Formula; Space group; System; Functional; Remark; Result
cubic W3Ag; Pm-3m, no. 221; Cr replacing W, site fraction 1/24; r2SCAN+SOC; -; density of states within about 0.4 eV of the Fermi energy 0.592 states/eV per atom
tetragonal BaIrPdIn2; P4/nmm, no. 129; neutral In vacancy defect (4-fold site), cell size N_atoms = 30; hybrid DFT (HSE06); -; density of states within about 0.4 eV of the Fermi energy 0.409 states/eV per atom
AlB2-type NbB2; P6/mmm; N substituting for B, 1 in 16; hybrid DFT (HSE06); -; density of states within about 0.4 eV of the Fermi energy 0.313 states/eV per atom
tetragonal YTiGe; I4/mmm, no. 139; neutral Ge-on-Ti antisite defect, cell size N_atoms = 30; DFT (PBEsol); -; "density of states within about 0.4 eV of the Fermi energy 1.122 states/eV per atom; spin polarisation near the Fermi level -1.17 %; net spin magnetization integrated over the cell 5.832 μ_B; maximum local spin moment 0.458 μ_B"
tetragonal ordered Ta0.5Nb0.5W3; P4/mmm, no. 123; Hf replacing Ta, site fraction 1/4; DFT (PBEsol); -; density of states within about 0.4 eV of the Fermi energy 0.432 states/eV per atom
trigonal W2TiMoTe8; P3m1, no. 156; -; DFT-LDA; -; density of states within about 0.4 eV of the Fermi energy 0.277 states/eV per atom
orthorhombic Zr2NbCo4Ge4; Imm2, no. 44; -; hybrid DFT (HSE06); -; "density of states within about 0.4 eV of the Fermi energy 0.390 states/eV per atom; formation energy referenced to the Immm phases of Nb3Co4Ge4 and Zr3Co4Ge4 -6.193 meV atom⁻¹"
orthorhombic Mg2Rh3In; Cmmm, no. 65; neutral Mg-on-Rh antisite defect (next to 2 In and 6 Mg), cell size N_atoms = 54; hybrid DFT (HSE06); -; density of states within about 0.4 eV of the Fermi energy 0.283 states/eV per atom
trigonal zirconium boride (ZrB2); P-3m1, no. 164; -; DFT (PBEsol); -; density of states within about 0.4 eV of the Fermi energy 0.097 states/eV per atom
PdAu14In; Amm2; -; mBEEF; -; density of states within about 0.4 eV of the Fermi energy 0.284 states/eV per atom
tetragonal Ag5InSn; P4/mmm, no. 123; neutral Sn-on-Ag antisite defect (12-fold site), cell size N_atoms = 28; DFT-LDA; doubtful; density of states within about 0.4 eV of the Fermi energy 0.339 states/eV per atom
rhombohedral Hf7Nb12Mo2W7C21; R3, no. 146; distant dopant pair; rMS-RPBEl; -; density of states within about 0.4 eV of the Fermi energy 0.315 states/eV per atom